ωB97M(2)//PBE0-D3(BJ) predicts that the gas-phase reaction Nb2I10 → 2 NbI5 (remark: not checked against measurements) has a reaction enthalpy for dissociation at 298 K of 86.0 kJ/mol.
rev-vdW-DF2//PBE0-D3(BJ) predicts that the gas-phase reaction Nb2F10 → 2 NbF5 (remark: not checked against measurements) has a reaction enthalpy for dissociation at 298 K of 67.6 kJ/mol.
ωB97M(2)//PBE0-D3(BJ) predicts that the gas-phase reaction Mo2O4Br4 → 2 MoO2Br2 (remark: not checked against measurements) has a reaction enthalpy for dissociation at 298 K of 25.2 kJ/mol.
ωB97M(2)//PBE0-D3(BJ) predicts that the gas-phase reaction [Ga(OMe)]2 → 2 Ga(OMe) (remark: not checked against measurements) has a reaction enthalpy for dissociation at 298 K of 123.7 kJ/mol.
PBE0-D3(BJ) gives the gas-phase reaction [In(OSiMe3)3]2 → 2 In(OSiMe3)3 (remark: not checked against measurements) a reaction enthalpy for dissociation at 298 K of 262.9 kJ/mol and a reaction entropy at a temperature of 298 K and a pressure of 1 bar of 253 J/(mol K).
PBE0-D3(BJ) predicts that the gas-phase reaction [InMe2Cl]2 → 2 InMe2Cl has a reaction enthalpy for dissociation at 298 K of 130.9 kJ/mol and a reaction entropy at a temperature of 298 K and a pressure of 1 bar of 165 J/(mol K).
ωB97M-V//PBE0-D3(BJ) predicts that the gas-phase reaction [ZnH(OEt)]2 → 2 ZnH(OEt) (remark: not checked against measurements) has a reaction enthalpy for dissociation at 298 K of 165.5 kJ/mol, a Gibbs free energy of reaction at 298 K and 1 bar of 111 kJ/mol, a Gibbs free energy of reaction at 500 K and 1 bar of 72 kJ/mol and a Gibbs free energy of reaction at 700 K and 1 bar of 35 kJ/mol.
RPBE//PBE0-D3(BJ) predicts that the gas-phase reaction Mo2O4I4 → 2 MoO2I2 (remark: not checked against measurements) has a reaction enthalpy for dissociation at 298 K of -20.3 kJ/mol.
ωB97M-V//PBE0-D3(BJ) predicts that the gas-phase reaction [AlMe2(SH)]2 → 2 AlMe2(SH) (remark: not checked against measurements) has a reaction enthalpy for dissociation at 298 K of 155.0 kJ/mol, a Gibbs free energy of reaction at 298 K and 1 bar of 92 kJ/mol, a Gibbs free energy of reaction at 500 K and 1 bar of 50 kJ/mol and a Gibbs free energy of reaction at 700 K and 1 bar of 9 kJ/mol.
ωB97M-V//PBE0-D3(BJ) predicts that the gas-phase reaction [FeI2]2 → 2 FeI2 (remark: spin-contaminated; a ground state's spin is unsure) has a reaction enthalpy for dissociation at 298 K of 157.6 kJ/mol, a Gibbs free energy of reaction at 298 K and 1 bar of 106 kJ/mol, a Gibbs free energy of reaction at 500 K and 1 bar of 69 kJ/mol and a Gibbs free energy of reaction at 700 K and 1 bar of 31 kJ/mol.
PBE0-D3(BJ) predicts that the gas-phase reaction [TiF4]2 → 2 TiF4 (remark: not checked against measurements) has a reaction enthalpy for dissociation at 298 K of 23.9 kJ/mol and a reaction entropy at a temperature of 298 K and a pressure of 1 bar of 146 J/(mol K).
CCSD(T)//PBE0-D3(BJ) predicts that the gas-phase reaction [LuBr3]2 → 2 LuBr3 (remark: not checked against measurements) has a reaction enthalpy for dissociation at 298 K of 219.1 kJ/mol.
CCSD(T)//PBE0-D3(BJ) predicts that the gas-phase reaction [La(NHMe)3]2 → 2 La(NHMe)3 (remark: not checked against measurements) has a reaction enthalpy for dissociation at 298 K of 208.8 kJ/mol.
ωB97M-V//PBE0-D3(BJ) predicts that the gas-phase reaction [BiBr3]2 → 2 BiBr3 (remark: not checked against measurements) has a reaction enthalpy for dissociation at 298 K of 45.8 kJ/mol, a Gibbs free energy of reaction at 298 K and 1 bar of -4 kJ/mol, a Gibbs free energy of reaction at 500 K and 1 bar of -43 kJ/mol and a Gibbs free energy of reaction at 700 K and 1 bar of -83 kJ/mol.
CCSD(T)//PBE0-D3(BJ) predicts that the gas-phase reaction [AlH2Br]2 → 2 AlH2Br (remark: not checked against measurements) has a reaction enthalpy for dissociation at 298 K of 123.3 kJ/mol.
RPBE//PBE0-D3(BJ) gives the gas-phase reaction Nb2Cl10 → 2 NbCl5 (remark: not checked against measurements) a reaction enthalpy for dissociation at 298 K of -34.0 kJ/mol.
ωB97M-V//PBE0-D3(BJ) predicts that the gas-phase reaction [ZnF2]2 → 2 ZnF2 (remark: not checked against measurements) has a reaction enthalpy for dissociation at 298 K of 125.4 kJ/mol, a Gibbs free energy of reaction at 298 K and 1 bar of 87 kJ/mol, a Gibbs free energy of reaction at 500 K and 1 bar of 58 kJ/mol and a Gibbs free energy of reaction at 700 K and 1 bar of 30 kJ/mol.
CCSD(T)//PBE0-D3(BJ) predicts that the gas-phase reaction [AlMe2Et]2 → 2 AlMe2Et has a reaction enthalpy for dissociation at 298 K of 87.7 kJ/mol.
ωB97M(2)//PBE0-D3(BJ) gives the gas-phase reaction [Cu(NEtMe)]2 → 2 Cu(NEtMe) (remark: not checked against measurements) a reaction enthalpy for dissociation at 298 K of 276.2 kJ/mol.
r2SCAN-D4//PBE0-D3(BJ) predicts that the gas-phase reaction [Ta(NMe2)5]2 → 2 Ta(NMe2)5 (remark: not checked against measurements; the dimer is a loose pair) has a reaction enthalpy for dissociation at 298 K of 23.3 kJ/mol.
ωB97M-V//PBE0-D3(BJ) predicts that the gas-phase reaction [MoCl4]2 → 2 MoCl4 (remark: not checked against measurements; a ground state's spin is unsure) has a reaction enthalpy for dissociation at 298 K of 48.9 kJ/mol, a Gibbs free energy of reaction at 298 K and 1 bar of -2 kJ/mol, a Gibbs free energy of reaction at 500 K and 1 bar of -37 kJ/mol and a Gibbs free energy of reaction at 700 K and 1 bar of -71 kJ/mol.
ωB97M(2)//PBE0-D3(BJ) predicts that the gas-phase reaction [AlMe2Cl]2 → 2 AlMe2Cl has a reaction enthalpy for dissociation at 298 K of 126.2 kJ/mol.
ωB97M-V//PBE0-D3(BJ) predicts that the gas-phase reaction [TaEt5]2 → 2 TaEt5 (remark: not checked against measurements; the dimer is a loose pair) has a reaction enthalpy for dissociation at 298 K of 6.0 kJ/mol, a Gibbs free energy of reaction at 298 K and 1 bar of -35 kJ/mol, a Gibbs free energy of reaction at 500 K and 1 bar of -72 kJ/mol and a Gibbs free energy of reaction at 700 K and 1 bar of -109 kJ/mol.
PBE0-D3(BJ) predicts that the gas-phase reaction [AlCl2(NH2)]2 → 2 AlCl2(NH2) (remark: not checked against measurements) has a reaction enthalpy for dissociation at 298 K of 285.3 kJ/mol and a reaction entropy at a temperature of 298 K and a pressure of 1 bar of 208 J/(mol K).
r2SCAN-D4//PBE0-D3(BJ) predicts that the gas-phase reaction [GaH2(NEt2)]2 → 2 GaH2(NEt2) (remark: not checked against measurements) has a reaction enthalpy for dissociation at 298 K of 191.7 kJ/mol.
PBE0-D3(BJ) predicts that the gas-phase reaction Co2(CO)8 → 2 Co(CO)4 (remark: not checked against measurements) has a reaction enthalpy for dissociation at 298 K of 83.7 kJ/mol and an entropy change on reaction at a temperature of 298 K and a pressure of 1 bar of 219 J/(mol K).
ωB97M-V//PBE0-D3(BJ) predicts that the gas-phase reaction [PbEt2]2 → 2 PbEt2 (remark: not checked against measurements) has a reaction enthalpy for dissociation at 298 K of 36.0 kJ/mol, a Gibbs free energy of reaction at 298 K and 1 bar of -19 kJ/mol, a Gibbs free energy of reaction at 500 K and 1 bar of -57 kJ/mol and a Gibbs free energy of reaction at 700 K and 1 bar of -94 kJ/mol.
ωB97M-V//PBE0-D3(BJ) predicts that the gas-phase reaction Nb2Br10 → 2 NbBr5 (remark: not checked against measurements) has a reaction enthalpy for dissociation at 298 K of 53.7 kJ/mol.
r2SCAN-D4//PBE0-D3(BJ) predicts that the gas-phase reaction Mo2Cl8 → 2 MoCl4 (remark: not checked against measurements; a ground state's spin is unsure) has a reaction enthalpy for dissociation at 298 K of 39.1 kJ/mol.
ωB97M(2)//PBE0-D3(BJ) gives the gas-phase reaction [Mg(OMe)2]2 → 2 Mg(OMe)2 (remark: not checked against measurements) a reaction enthalpy for dissociation at 298 K of 279.0 kJ/mol.
ωB97M-V//PBE0-D3(BJ) gives the gas-phase reaction [La(tBu)3]2 → 2 La(tBu)3 (remark: not checked against measurements) a reaction enthalpy for dissociation at 298 K of 189.8 kJ/mol, a Gibbs free energy of reaction at 298 K and 1 bar of 113 kJ/mol, a Gibbs free energy of reaction at 500 K and 1 bar of 61 kJ/mol and a Gibbs free energy of reaction at 700 K and 1 bar of 11 kJ/mol.
PBE0-D3(BJ) gives the gas-phase reaction [Zr(NCO)4]2 → 2 Zr(NCO)4 (remark: not checked against measurements) a reaction enthalpy for dissociation at 298 K of 91.7 kJ/mol and a reaction entropy at a temperature of 298 K and a pressure of 1 bar of 176 J/(mol K).